Simulation summary

glassy ZrF4, reaction Zr* + 4 F* + 3 HNMe2(g) → Zr vacancy + ZrF(NMe2)3(g) + 3 HF(g) at a top Zr atom (originally bonded to 6 F), 1.39 nm² cell by HSE06-D3(BJ)//r²SCAN+rVV10 (remark: r2SCAN+rVV10 missed its lab check on which materials etch; one site of one small amorphous model) -> overall reaction energy, normalised to the number of atoms removed 6.09 eV
(-111) HfF4 surface, reaction Hf* + 4 F* + 2 HCl(g) → Hf vacancy + HfF2Cl2(g) + 2 HF(g) at a top Hf atom (originally bonded to 6 F), 1.78 nm² cell by r²SCAN+rVV10 (remark: this method missed its lab check on which materials etch) -> overall reaction energy, normalised to the number of atoms removed 3.33 eV
F-terminated m-HfO2(-111) (18.3 F nm⁻²), reaction Hf* + 4 F* + 3 Hhfac(g) → Hf vacancy + HfF(hfac)3(g) + 3 HF(g) at a top Hf atom (originally bonded to 6 F; already out on the surface, 6.3 Å from its lattice site), in a rebuilt form of the surface, 1.31 nm² cell by HSE06-D3(BJ)//r²SCAN+rVV10 (remark: r2SCAN+rVV10 missed its lab check on which materials etch; the surface has many rebuilt forms, and lower ones may exist; the surface is metastable, as it has a lower form) -> overall reaction energy, normalised to the number of atoms removed 2.00 eV
crystalline AlF3 (R-3c), etch reaction AlF3(s) + 2 Htfac(g) → AlF(tfac)2(g) + 2 HF(g) (tfac = trifluoroacetylacetonate) by r²SCAN+rVV10 -> overall reaction energy, normalised to the number of atoms removed 2.37 eV
crystalline LaF3 (P-3c1), etch reaction LaF3(s) + 2 NH3(g) → LaF(NH2)2(g) + 2 HF(g) by HSE06-D3(BJ)//r²SCAN+rVV10 (remark: only r2SCAN+rVV10 has a lab check's verdict) -> overall reaction energy, normalised to the number of atoms removed 7.40 eV
ScF3(100) at its sixfold site, reaction Sc* + 3 F* + CH3OH(g) → Sc vacancy + ScF2(OCH3)(g) + HF(g) at a top Sc atom (originally bonded to 6 F), 1.62 nm² cell by r²SCAN+rVV10 (remark: this method missed its lab check on which materials etch; includes a rearrangement of the surface; the vacancy's form may be peculiar to r2SCAN+rVV10) -> overall reaction energy, normalised to the number of atoms removed 5.07 eV
fluorinated bixbyite In2O3(111), with 3.4 F per nm², reaction In* + 3 F* + 2 CH3OH(g) → In vacancy + InF(OCH3)2(g) + 2 HF(g) at a top In atom (originally bonded to 3 O and 3 F), 1.78 nm² cell by ωB97M-V//r²SCAN+rVV10 (remark: r2SCAN+rVV10 missed its lab check on which materials etch) -> overall reaction energy, normalised to the number of atoms removed 7.32 eV
surface-fluorinated rutile-type SnO2(110) with an areal F density of 9.3 nm⁻², reaction Sn* + 4 F* + 3 Hdmae(g) → Sn vacancy + SnF(dmae)3(g) + 3 HF(g) (dmae = 2-dimethylaminoethoxide) at a top Sn atom (originally bonded to 5 O and 1 F), 1.29 nm² cell by RPBE//r²SCAN+rVV10 (remark: r2SCAN+rVV10 missed its lab check on which materials etch; sensitive to the slab's thickness) -> overall reaction energy, normalised to the number of atoms removed 3.36 eV
bulk SnF4 (I4/mmm), etch reaction SnF4(s) + 4 CF3COOH(g) → Sn(CF3COO)4(g) + 4 HF(g) by HSE06-D3(BJ)//r²SCAN+rVV10 (remark: only r2SCAN+rVV10 has a lab check's verdict) -> overall reaction energy, normalised to the number of atoms removed 1.65 eV
beta-PbF2 (111), reaction Pb* + 2 F* + H(Me2amd)(g) → Pb vacancy + PbF(Me2amd)(g) + HF(g) (Me2amd = N,N'-dimethylacetamidinate) at a top Pb atom (originally bonded to 7 F), 1.35 nm² cell by ωB97M-V//r²SCAN+rVV10 (remark: r2SCAN+rVV10 missed its lab check on which materials etch; may include a rearrangement of the surface; the vacancy's form may be peculiar to r2SCAN+rVV10) -> overall reaction energy, normalised to the number of atoms removed 2.99 eV
crystalline MnCl2 (R-3m), etch reaction MnCl2(s) + 2 HBr(g) → MnBr2(g) + 2 HCl(g) by ωB97M-V//r²SCAN+rVV10 (remark: only r2SCAN+rVV10 has a lab check's verdict) -> overall reaction energy, normalised to the number of atoms removed 2.23 eV
GaF3(01-12) at its fivefold site, reaction Ga* + 3 F* + NMe3(g) → Ga vacancy + GaF3(NMe3)(g) at a top Ga atom (originally bonded to 5 F), 2.01 nm² cell by RPBE//r²SCAN+rVV10 (remark: not checked against measurements) -> overall reaction energy, normalised to the number of atoms removed 0.93 eV
bulk CuCl (F-43m), etch reaction CuCl(s) + CH4(g) → Cu(CH3)(g) + HCl(g) by RPBE//r²SCAN+rVV10 (remark: only r2SCAN+rVV10 has a lab check's verdict) -> overall reaction energy, normalised to the number of atoms removed 2.62 eV